Computed values

Formula  Case  Method  Remark  Result
free-standing (101) slab of polar orthorhombic (Pca21) HfO$_{2}$ with 8 cation layers  polar axis c, with 1 × (O²⁻ added on the positive face and O²⁻ taken off on the negative face) per 36 Å² cell  LDA on r2SCAN+rVV10 geometries  not checked against measurements  E$_{rel}$ of the parent crystal (reference: bulk monoclinic P21/c) 48.6 meV per cation; E$_{vac}$(P+ face) − E$_{vac}$(P− face) 1.20 eV
free-standing (010) slab of polar orthorhombic (Pca21) ZrO$_{2}$ with 5 cation layers  polar axis: c, adsorbates: none  one-shot HSE06 on r2SCAN+rVV10 orbitals and geometries  not checked against measurements  E$_{rel}$ of the parent crystal (reference: bulk monoclinic P21/c) 62.4 meV per cation
substrate-free Hf$_{0.5}$Zr$_{0.5}$O$_{2}$ film 2 cation layers thick, cut parallel to the (110) plane of the tetragonal P42/nmc crystal  indexed on a 3.6 × 3.6 × 5.2 Å cell, Hf and Zr in alternate planes, in-plane lattice relaxed, with areas as cut, bare, held to its symmetry  HSE06 on r2SCAN+rVV10 geometries  not checked against measurements  E$_{rel}$ of the parent crystal (reference: bulk monoclinic P21/c) 124.8 meV per cation